## N₂H₄* → NH₂NH* + H* on acac-precovered Mo(321) (1.8 acac/nm²), 1.67 nm² cell, acac: acetylacetonate
r2SCAN+rVV10//rev-vdW-DF2 results
remark: the same calculation in rev-vdW-DF2 missed its lab check on clean surfaces' barriers; the layer has a lower arrangement that the search missed; any barrier to entering the layer is left out
energy of the transition state relative to the gas-phase reactant: -1.39 eV

## the reaction Ir(EtCp)(cod)* → Ir(cyclo[CCH2CH2CHCHCH2CH2CH])(EtCp)* + H* on Ir(211) precovered with 5.5 H per nm², 1.82 nm² cell, cod: 1,5-cyclooctadiene
optB88-vdW//rev-vdW-DF2 results
remark: the same calculation in rev-vdW-DF2 missed its lab check on clean surfaces' barriers; the barrier may be far too high, as the path may not begin at the reactant's lowest pose; any barrier to entering the layer is left out
energy of the transition state relative to the gas-phase reactant: -2.00 eV

## the reaction Rh(acac)(cod)* → Rh(CH3C(O)CHC(CH2)O)(cod)* + H* on Rh(211) precovered with 7.9 NH per nm², 1.78 nm² cell, acac: acetylacetonate, cod: 1,5-cyclooctadiene
RPBE//rev-vdW-DF2 results
remark: any barrier to entering the layer is left out
energy of the transition state relative to the gas-phase reactant: 1.84 eV

## reaction Ru(Me-amd)2(CO)2* → Ru(Me-amd)2(CO)* + CO* on Ru(0001) precovered with 4.4 C2H5 per nm², 1.59 nm² cell, Me-amd: N,N'-dimethylacetamidinate
r2SCAN+rVV10//rev-vdW-DF2 results
remark: the same calculation in rev-vdW-DF2 missed its lab check on clean surfaces' barriers; the barrier may be too high, as the path starts above the reactants' lowest state; the layer rearranges into a higher form than its reference, and a lower one may exist; the search may have missed a lower arrangement of the layer
energy of the transition state relative to the gas-phase reactant: -1.96 eV